DFT results

Q: What does PBEsol+D3(BJ) give for ordered Sn0.5Si0.5C (P-4m2)?
A: The mixing enthalpy with respect to F-43m SnC and F-43m SiC is 95.60 meV atom⁻¹.